DFT results

We ran transition-state theory on optB88-vdW//r²SCAN+rVV10 on (2,4-dimethylpentadienyl)(ethylcyclopentadienyl)ruthenium adsorbed on a full inhibitor layer of butylphosphonic acid (bound by BuPO3H2 + OH* → PC4H10O3* + H2O; 3.4 per nm²), less one molecule per cell, on a-SiO2 with a surface OH coverage of 4.1 per nm² (A = 1.45 nm², P = 10 Pa) (remark: not checked against measurements; one patch of a glass that a learned potential made; the slab has a lower form; with estimated vibrations) and found that its log10 of the equilibrium fractional coverage by the intact molecule at 250 °C, ignoring reactions is -3.2.